compound, symmetry, case, functional, workfunction [eV]
Gd4Ru6O19, #197, "(110) facet, top layer O, then O, GdO2 (out of GdO3) and Ru", r²SCAN, 5.40